First-principles data

We ran PET-OMAD-S (machine-learned potential) on Al5 As6 In1 [C222, orthorhombic] and found that its formation energy is -0.39 eV/atom.